Within r2SCAN, W2Si3O12 (space group P1) (remark: with a line 89% as strong at 1173 cm⁻¹) is found to have a wavenumber of the most intense infrared band in the 770–1250 cm⁻¹ region of 890 cm⁻¹.